DFT results

[ωB97M-V//ωB97X-D3(BJ)] gaseous SiH3NHSiH2 (remark: not checked against measurements): adiabatic electron affinity EA_ad = 1.45 eV
[PBEsol on r2SCAN geometries] a-HfO2/a-SiO2 between TiN(001) electrodes with 1.7 extra O atoms per nm², O vacancy (4.5 Å into the amorphous HfO2 from the electrode's outer plane; nearest its centre are Hf at 2.0 Å, Hf at 2.1 Å and Hf at 2.1 Å) in a stack (remark: atoms' shifts narrowly missed their lab check; one small model of the interface; a lower structure may be missing): change in initial-state O 1s binding energy caused by the defect at one atom 3.4 Å from its centre = -0.01 eV, change in initial-state O 1s binding energy caused by the defect at one atom 3.5 Å from its centre = -0.04 eV, change in initial-state Hf 4f binding energy caused by the defect at one atom 3.6 Å from its centre = 0.04 eV, change in initial-state Hf 4f binding energy caused by the defect at one atom 3.7 Å from its centre = -0.04 eV, change in initial-state Hf 4f binding energy caused by the defect at one atom 3.8 Å from its centre = -0.04 eV
[PBE0-D3(BJ)//ωB97X-D3(BJ)] gas-phase dissociative electron attachment e⁻ + W(NtBu)(NMe2)2 → W(NMe2)2 + NtBu⁻ (remark: not checked against measurements; a ground state's spin is unsure): Eth (thermochemical, 0 K) = 5.52 eV
[HSE06] orthorhombic HfZrO4 (HZO) (space group Cmmm), In substituting for Zr (remark: a lower state may be missing; a charge may not be stable; not checked against measurements): 300 K emission peak width (FWHM) for capture of a CBM electron by the 0 charge state = 0.74 eV
[harmonic transition-state theory on r2SCAN+rVV10//rev-vdW-DF2] the reaction TiF4* + AlH2* → AlH2F* + TiF3* on Al-terminated γ-TiAl(110) (remark: the same calculation in rev-vdW-DF2 missed its lab check on barriers; the slab's lower magnetic state isn't used): base-10 logarithm of the per-site forward rate constant in s⁻¹ at 200 °C and unit coverages = 5.4, base-10 logarithm of the per-site forward rate constant in s⁻¹ at 300 °C and unit coverages = 6.7, base-10 logarithm of the per-site forward rate constant in s⁻¹ at 400 °C and unit coverages = 7.7
[harmonic transition-state theory on optB88-vdW//rev-vdW-DF2] reaction Ir(EtCp)(cod)* → Ir(cyclo[CCH2CH2CHCHCH2CH2CH])(EtCp)* + H* on Si-terminated IrSi(011) (axes b < a < c), cod: 1,5-cyclooctadiene (remark: the same calculation in rev-vdW-DF2 missed its lab check on barriers; the barrier may be too low, as DFT didn't follow the whole path; the barrier may be far too high, as the path may not begin at the reactant's lowest pose): 200 °C forward rate constant, log10(k/s⁻¹) = 9.7, 300 °C forward rate constant, log10(k/s⁻¹) = 10.3, 400 °C forward rate constant, log10(k/s⁻¹) = 10.7, lg(k_rev/s⁻¹) at 300 °C, site-normalised, unit coverages = 5.4, log10 γ at 300 °C, γ = reaction probability per gas-surface collision = 0.0
[harmonic transition-state theory on RPBE//rev-vdW-DF2] loss of one F atom from adsorbed SiH3F to the surface, forming SiH3* and F*, on Si-terminated TiSi2 (C54) (111) (remark: the saddle has no imaginary mode on a rigid slab): 200 °C forward rate constant, log10(k/s⁻¹) = 6.2, 300 °C forward rate constant, log10(k/s⁻¹) = 7.2, 400 °C forward rate constant, log10(k/s⁻¹) = 7.9, lg(k_rev/s⁻¹) at 300 °C, site-normalised, unit coverages = 6.7, log10 γ at 300 °C, γ = reaction probability per gas-surface collision = -9.5
[PBEsol] trigonal Ta2N (ditantalum nitride) (space group P-3m1), randomly placed B atoms on N sites, defect-to-lattice-site ratio 3.0:100, corresponding to 9% of the nitrogen positions: minimum interatomic distance r_min for B-B pairs = 3.09 angstrom, minimum B–N nearest-neighbor distance = 3.07 angstrom, minimum B–Ta nearest-neighbor distance = 2.18 angstrom, minimum interatomic distance r_min for N-N pairs = 3.07 angstrom, minimum N–Ta nearest-neighbor distance = 2.14 angstrom, minimum interatomic distance r_min for Ta-Ta pairs = 2.90 angstrom
[B3LYP-D4/C-PCM] first transition state in the aqueous oxidation of the Ge-Ge bond of GeHF2-GeH3 (a cluster model of germanium) by H2O2, 3 further explicit waters, etchant at 1 mol/L, multistep oxidation; at this point: Ge-O forms and 2 H transfers: Ge–Ge distance to the leaving group = 2.442 angstrom, imag. freq. (abs. value) = 609 cm⁻¹, length of the forming Ge–O bond = 2.029 angstrom, angle of the bond being formed to the leaving-group bond = 89 °
[PW6B95-D3(BJ)//ωB97X-D3(BJ)] the gas-phase oxidative addition Co(CO)2(NO) + NH3 → CoH(NH2)(CO)2(NO) (remark: the same calculation in ωB97M-V missed its lab check on transition metals' reaction enthalpies; spin-contaminated; a species has a lower, rearranged form; the path may end in a higher isomer of the product): ΔH_rxn at 298 K = 102.6 kJ/mol
[r²SCAN] O-site N in amorphous In-Zn mixed oxide ([In]:[Zn] = 1:1), O site originally coordinated by three In atoms at 2.08, 2.12 and 2.15 Å (remark: a learned potential made the glass; not checked against measurements, and a related check on crystals missed; a single hole may be bound too weakly; one site in one model; may include the glass's own relaxation; includes a lasting rearrangement of the glass; the holes would rather be in the valence band): effective U of the defect = 1.01 eV
[ωB97M-V/C-PCM//B3LYP-D4] the aqueous cleavage of the Si-O bond of Si(OH)3-OSiH3 (a cluster model of SiO2) by H2O2 (keeping its O-O bond), 3 further explicit waters, etchant at 1 mol/L, associative path (remark: this method missed its lab check): free energy of activation ΔG_act (25 °C, max. rise from reactants or any prior minimum) = 88.4 kJ/mol, log10(k_Eyring/s⁻¹) per bond at 25 °C with 1 mol/L etchant = -2.7
[rev-vdW-DF2] surface fragment Al(Me-amd)(C2H5)2 on the Al/Ir-terminated (110) face of IrAl, Me-amd: N,N'-dimethylacetamidinate: d_Al–N of the adsorbed species = 2.04 angstrom, longest carbon-nitrogen bond length in the adsorbate = 1.48 angstrom
[B3LYP-D4/C-PCM with no outer waters] aqueous [Ni(NH3)3(H2O)3]²⁺, octahedral, triplet: O–H distance for the bond involving the most positive hydrogen atom = 0.971 angstrom, ZPE = 493.9 kJ/mol, ligancy of Ni = 6
[HSE06 on r2SCAN geometries] amorphous ternary oxide containing indium and gallium in a mole ratio of 3 to 1, In atom (neighbours O at 2.15, 2.18, 2.23, 2.24, 2.27 and 2.36 Å; nearest metal Ga at 3.22 Å; 2.99 Å from the defect) at interstitial H (charge +1; as a hydroxyl; nearest metals In at 2.6 Å, In at 2.7 Å, In at 2.8 Å, In at 2.9 Å and In at 3.0 Å) (remark: such values missed their lab check, which had only other elements; a learned potential made the glass; includes a lasting rearrangement of the glass): ¹¹⁵In nuclear quadrupole coupling constant (C_Q) = 225 MHz, EFG asymmetry parameter η = 0.28
[BEEF-vdW on rev-vdW-DF2 geometries] clean Co(0001), ordered monolayer of the phosphonic acid C11H23O3P (R-PO(OH)2 → RPO3H* + ½ H2, R = undec-10-enyl), grafting density 4.76 molecules/nm², 1 per simulation cell (remark: not checked against measurements; uncertain by about 0.2 μB): change in spin moment of the ferromagnetic slab upon adsorption = 0.0 μB per molecule
[r2SCAN+rVV10] vacuum-separated ZrO2 (011) slab containing 7 cation planes and constructed from the non-centrosymmetric orthorhombic structure (space group Pca2_1), polar c axis, bare surfaces (remark: this method missed its lab check; it may have no barrier to the lower form; only metastable): bulk-referenced out-of-plane strain between cation planes 1 and 2 (labeled from the face with positive bound polarization charge) = -24.3 %, bulk-referenced out-of-plane strain between cation planes 2 and 3 (labeled from the face with positive bound polarization charge) = 14.1 %, bulk-referenced out-of-plane strain between cation planes 3 and 4 (labeled from the face with positive bound polarization charge) = -1.9 %, bulk-referenced out-of-plane strain between cation planes 4 and 5 (labeled from the face with positive bound polarization charge) = -1.9 %, bulk-referenced out-of-plane strain between cation planes 5 and 6 (labeled from the face with positive bound polarization charge) = 9.1 %, bulk-referenced out-of-plane strain between cation planes 6 and 7 (labeled from the face with positive bound polarization charge) = -15.8 %
[optB88-vdW//r2SCAN+rVV10] clean W(110), reaction AlMe3 → C3H8Al* + H* (by C-H scission; AlMe3 = trimethylaluminium) at a full inhibitor layer of (dimethylamino)trimethylsilane (bound by SiMe3(NMe2) → SiC5H14N* + ½ H2; 2.0 per nm²), surface cell area 1.48 nm² (remark: not checked against measurements; other bonds change too): ΔE, separated reactants → adsorbed products = -1.97 eV
[detailed balance with unit sticking on optB88-vdW//rev-vdW-DF2] adsorbed Al(CH3)2I on Mo(111) (remark: the same calculation in rev-vdW-DF2 missed its lab check on binding energies; some starts fell apart, so it may be short-lived): log10 of the desorption rate constant in s⁻¹ at 200 °C = -16.9, log10 of the desorption rate constant in s⁻¹ at 300 °C = -10.7, log10 of the desorption rate constant in s⁻¹ at 400 °C = -6.4
[HSE06 (relaxed in HSE06)] F on O's site in amorphous InGaZnO4, at an O site originally bonded to Ga at 1.90 Å, Zn at 2.13 Å, In at 2.18 Å, In at 2.25 Å (remark: a learned potential made the glass; not checked against measurements; one site in one model): energy of the oxygen vacancy filling reaction with half a molecule of F2 (defect charge 0 unfilled and +1 filled, Fermi level at the conduction band minimum, negative if favoured) = -4.45 eV, energy of the oxygen vacancy filling reaction with half a molecule of F2 (defect charge +2 unfilled and +1 filled, Fermi level at the conduction band minimum, negative if favoured) = -4.62 eV
[RPBE] atomic Si adsorbed on the Rh/Si-terminated (101) facet of RhSi (structure type MnP), top atoms rearranged into the most stable geometry found in the bulk-terminated surface cell (remark: the same calculation in r2SCAN missed its lab check on pure metals' adatoms; a lower path may exist): diffusion barrier Em perpendicular to [010] = 0.71 eV, effective diffusion barrier across [010], formation energy plus migration barrier, stoichiometric crystal at 300 °C = 1.62 eV
[r²SCAN] amorphous mixed oxide of indium, gallium and zinc in the atomic proportions 3:1:2, O atom (bonded to 2 In and 2 Zn; 2.91 Å from the defect) at an O vacancy holding one H (charge -1; as H on metal; the missing O was bonded to 3 In; nearest metals In at 1.5 Å, In at 2.2 Å, Ga at 2.5 Å, In at 2.7 Å and In at 3.5 Å) (remark: not checked against measurements; a learned potential made the glass; it may ionize in a larger cell; metals trap two of the electrons, and in HSE06 such forms are almost never as stable as charge +1; includes a lasting rearrangement of the glass; without the cell's charged background, about 0.2 eV higher per unit of positive charge; with the core hole its sign may differ): initial-state oxygen 1s core-electron binding energy minus its mean value in the film without defects = 0.06 eV, initial-state oxygen 1s core-electron binding energy minus that of the same atom without the defect = -0.01 eV
[r²SCAN] monoclinic gallium(III) oxide, oxygen divacancy (V_O–V_O), net charge +2, at the O lattice position having 3 Ga atoms 1.84 to 1.94 Å away (remark: such values missed their lab check, which had only other elements): initial-state shift in Ga 2p core-electron binding energy (ΔCEBE) from its perfect-crystal value, for a single atom 1.3 Å from the defect center = 1.47 eV, initial-state shift in Ga 2p core-electron binding energy (ΔCEBE) from its perfect-crystal value, for a single atom 2.2 Å from the defect center = 0.96 eV, initial-state shift in Ga 2p core-electron binding energy (ΔCEBE) from its perfect-crystal value, for a single atom 2.6 Å from the defect center = 1.17 eV, initial-state shift in Ga 2p core-electron binding energy (ΔCEBE) from its perfect-crystal value, for a single atom 3.3 Å from the defect center = 1.04 eV, initial-state shift in Ga 2p core-electron binding energy (ΔCEBE) from its perfect-crystal value, for a single atom 3.4 Å from the defect center = 1.14 eV
[RPBE on r2SCAN geometries] tetragonal TiAl3 (titanium trialuminide) (space group I4/mmm), vacancy-mediated migration of Li, replacing aluminum, with an aluminum-site vacancy as its partner (remark: not checked against measurements; an upper bound; activation energies built on it missed their lab check): barrier to migration parallel to the (001) plane = 1.19 eV, upper bound on the migration barrier for three-dimensional diffusion = 1.47 eV, E_saddle,max (solute hops) − E_min (solute–vacancy pair) = 0.88 eV
[r²SCAN] fcc Ir (space group Fm-3m), Mn on Ir's site (remark: the same calculation in PBEsol missed its lab check): isotropic elastic dipole (positive for lattice expansion) = -2.1 eV
[r2SCAN+rVV10] CH3F/hydroxylated anatase TiO2(001), terminal OH density 4.7 nm⁻², molecular adsorbate, areal density 0.78 nm⁻² (remark: not checked against measurements; the real surface's reconstruction is left out): adsorption energy (negative if bound) = -0.41 eV
[r²SCAN] GaAs (gallium(III) arsenide), Cl substituting for As, net charge 0 e: Bader charge on a single Ga atom at 4.4 Å from the defect centre = 0.66 e, avg. Bader charge (2 As sites, 4.8 Å from defect center) = -0.67 e
[ωB97X-D3(BJ)] transition state of the gas-phase reaction Si(CH3)3(N(CH3)2) + Si(OH)(CH3)(OSiH3)2 → Si(CH3)(OSiH3)2(OSi(CH3)3) + HN(CH3)2, singlet path; second reactant: a molecular model of a silanol beside a methyl; surface modeled: a low-k organosilicate: unsigned imaginary frequency νi = 107 cm⁻¹, Σq_Hirshfeld (atoms of reactant 1) = 0.37 e
[rev-vdW-DF2] reaction TiBr4* + Si* → TiBr3* + SiBr* on Si-terminated TiSi(210) (axes b < c < a) (remark: this method puts whole depositions too far uphill): reaction energy for separately adsorbed reactants and products = 0.00 eV
[r2SCAN-D4//ωB97X-D3(BJ)] gaseous OsO2, name: osmium dioxide: VIE = 10.20 eV
[a collision-limit estimate on ωB97M(2)//PBE0-D3(BJ)] gas-phase reaction MoCl3(NH2)2 → MoCl3(NH2) + NH2 (remark: not checked against measurements): upper-limit estimate of log10(k∞ / s⁻¹) at T = 200 °C = -8.3, upper-limit estimate of log10(k∞ / s⁻¹) at T = 300 °C = -3.4, upper-limit estimate of log10(k∞ / s⁻¹) at T = 400 °C = -0.1
[r2SCAN + SOC + Boltzmann transport with a constant mean free path] tetragonal LaC2 (space group I4/mmm), r2SCAN structure (remark: the same calculation in r2SCAN missed its lab check): ordinary RH at 295 K (H ∥ a, low-field limit, negative if electron-like) = -2.68 ×10⁻¹⁰ m³/C, ordinary Hall coefficient R0 in the low-field limit (T = 295 K, H ∥ c, negative for electrons) = -2.80 ×10⁻¹⁰ m³/C, orientation-averaged normal Hall coefficient at 295 K (low field, negative for n-type conduction) = -2.72 ×10⁻¹⁰ m³/C